First-principles data

cubic InP (indium phosphide) (F-43m), As_P at the (111) CTB, rotation twin, q = 0 by r²SCAN (remark: not checked against measurements) => E_seg at the site nearest the fault plane, negative for binding -0.002 eV, change in fault energy per 1% of sites, estimated for a dilute random solid solution 0.0 mJ/m²
Hf (P63/mmc), Cd on Hf's site at the I2 stacking fault on (0001) by PBEsol on r2SCAN geometries (remark: not checked against measurements) => E_seg at the site nearest the fault plane, negative for binding -0.296 eV